DFT results

Task: estimate the non-spin-polarized r²SCAN+rVV10//rev-vdW-DF2 in VASP result for the reaction SiH2CH3* → CH3* + SiH2* on Ru(0001) (remark: the same calculation in rev-vdW-DF2 missed its lab check; these minima needn't be the lowest).
Answer: forward reaction barrier relative to the local minimum directly before the TS 0.253 eV and E_a,rev from the local minimum directly following the TS 0.425 eV

Task: estimate the non-spin-polarized r²SCAN+rVV10//rev-vdW-DF2 in VASP result for the reaction CH3CHCH2* → CH2CHCH2* + H* on MnP-type RhSi(011) (remark: the same calculation in rev-vdW-DF2 missed its lab check; these minima needn't be the lowest).
Answer: forward reaction barrier relative to the local minimum directly before the TS 0.205 eV and E_a,rev from the local minimum directly following the TS 0.395 eV

Q: What does non-spin-polarized r²SCAN+rVV10//rev-vdW-DF2 in VASP give for the reaction CH4* → CH3* + H* on tetragonal WSi2(112) (remark: the same calculation in rev-vdW-DF2 missed its lab check; these minima needn't be the lowest)?
A: The forward reaction barrier relative to the local minimum directly before the TS is 1.402 eV and the E_a,rev from the local minimum directly following the TS is 1.808 eV.

Task: estimate the non-spin-polarized r²SCAN+rVV10//rev-vdW-DF2 in VASP result for the reaction CNH2* → CNH* + H* on β-Mo2N(001) (remark: the same calculation in rev-vdW-DF2 missed its lab check; these minima needn't be the lowest).
Answer: forward reaction barrier relative to the local minimum directly before the TS 1.358 eV and E_a,rev from the local minimum directly following the TS 1.162 eV

Q: What does non-spin-polarized r²SCAN+rVV10//rev-vdW-DF2 give for the reaction PO* → O* + P* on NbSi2(10-12) (remark: the same calculation in rev-vdW-DF2 missed its lab check; these minima needn't be the lowest)?
A: The forward reaction barrier relative to the local minimum directly before the TS is 0.200 eV and the E_a,rev from the local minimum directly following the TS is 1.370 eV.

Task: estimate the non-spin-polarized r²SCAN+rVV10//rev-vdW-DF2 result for the reaction Sc(C2H4)Cl2* → ScCl2* + C2H4* on Al3Sc(111) (remark: the same calculation in rev-vdW-DF2 missed its lab check; these minima needn't be the lowest).
Answer: forward reaction barrier relative to the local minimum directly before the TS 0.411 eV and E_a,rev from the local minimum directly following the TS 0.028 eV

Q: What does non-spin-polarized r²SCAN+rVV10//rev-vdW-DF2 in VASP give for *NHNH → *NHN + *H over W(110) (remark: the same calculation in rev-vdW-DF2 missed its lab check; these minima needn't be the lowest)?
A: The forward reaction barrier relative to the local minimum directly before the TS is 1.191 eV and the E_a,rev from the local minimum directly following the TS is 1.713 eV.